First-principles data

Within r2SCAN+rVV10, CsZnBr3 in Pm-3m, cubic is found to have a density of 4.99 g/cm³, an energy above competing phases of 76 meV/atom and a cohesive energy of 2.79 eV/atom.
ZrCoSn in P-62m was studied in DFT-r2SCAN, where its density equals 8.44 g/cm³, its energy above competing phases equals 20 meV/atom, its cohesive energy equals 5.00 eV/atom and its states at Fermi level equals 0.22 per eV per atom.
Within DFT-r2SCAN, MoPt2-type VPt2 is found to have a density of 16.95 g/cm³ and a states at Fermi level of 0.65 per eV per atom.
Within DFT-r2SCAN, LaAgAu in P-62m, hexagonal is found to have a density of 10.17 g/cm³, an energy above competing phases of -20 meV/atom, a cohesive energy of 4.04 eV/atom and a states at Fermi level of 0.67 per eV per atom.
Na3LuSb2 in P4_2/nmc, tetragonal was studied in DFT-r2SCAN, where its density equals 4.31 g/cm³, its energy above competing phases equals 62 meV/atom and its cohesive energy equals 2.83 eV/atom.
Within r2SCAN+rVV10, TaW2As in P4/nmm, tetragonal is found to have a density of 15.77 g/cm³, a cohesive energy of 7.26 eV/atom and a states at Fermi level of 0.316 per eV per atom.
Cs2SrI4 in I-42d, tetragonal was studied in r2SCAN+rVV10, where its density equals 4.48 g/cm³, its energy above competing phases equals 50 meV/atom and its cohesive energy equals 3.16 eV/atom.
Within HSEsol, ThTe2Se in Cmcm is found to have a density of 8.32 g/cm³ and an energy above competing phases of 132 meV/atom.
Within r2SCAN+rVV10, Pb2PaO4Cl in P4/mmm is found to have a density of 9.15 g/cm³ and a cohesive energy of 5.78 eV/atom.
Within HSE06+D3, ZrSe4 in Cmmm is found to have a density of 6.26 g/cm³ and an energy above competing phases of 468 meV/atom.
MgZn3Se4 in I-42m was studied in DFT-r2SCAN, where its density equals 4.72 g/cm³, its energy above competing phases equals 11 meV/atom and its cohesive energy equals 3.02 eV/atom.
cesium tin iodide (CsSnI3) in C2/m, monoclinic was studied in r2SCAN+rVV10, where its density equals 4.69 g/cm³ and its cohesive energy equals 2.75 eV/atom.
Experiment gives AlP3O9 (tetragonal) a density of 2.78 g/cm³. Within r2SCAN+rVV10, aluminum metaphosphate (AlP3O9) in P2_1/c, monoclinic is found to have a density of 2.14 g/cm³, an energy above competing phases of 22 meV/atom and a cohesive energy of 5.65 eV/atom.
Experimentally, Al(OH)3 (P1) has a density of 2.42 g/cm³ (nordstrandite). aluminum hydroxide (Al(OH)3) in P1, triclinic was studied in r2SCAN+D4, where its density equals 2.51 g/cm³ and its energy above competing phases equals 14 meV/atom.
Within r2SCAN+rVV10, Li4Ba5Cd2S9 in R-3m, rhombohedral is found to have a density of 3.94 g/cm³ and a cohesive energy of 4.15 eV/atom.
Experiment gives Mn3O4 (hausmannite (alpha), I41/amd) a density of 4.84 g/cm³. Within r2SCAN+U, marokite-type manganese(II,III) oxide is found to have a density of 5.32 g/cm³ and an energy above competing phases of 42 meV/atom.